Computed values

r²SCAN gives the 17 O atoms (those within 4 Å of the defect) at an O vacancy holding one H (charge -1; as H on metal; the missing O was bonded to 1 In, 1 Ga and 1 Zn; nearest metals In at 1.5 Å, Ga at 1.6 Å, Ga at 2.6 Å, Ga at 3.5 Å and Ga at 3.6 Å) in non-crystalline InGaZnO4 (remark: not checked against measurements; a learned potential made the glass; the structure isn't a minimum in HSE06; metals trap two of the electrons, and in HSE06 such forms are almost never as stable as charge +1; without the cell's charged background, about 0.2 eV higher per unit of positive charge) an average initial-state O 1s BE shift vs. the same atoms in the defect-free cell of -0.21 eV.